First-principles data

formula; space group; functional; in-plane electron effective mass [mₑ]; n-type DOS effective mass [mₑ]; effective density of states in the conduction band at 300 K [per cm³]; gap to the next-higher conduction band [eV]; effective mass of holes [mₑ]; effective mass of holes within the layers [mₑ]
KC₂O₄N₅·2H₂O; P1, #1; r2SCAN+rVV10; 7.8; 10; 8e+20; 0.38; 11; 8.5
ferroelectric tin thiohypodiphosphate; -; r²SCAN; 0.56; 1.6; 5.2e+19; 0.22; 1.3; 1.1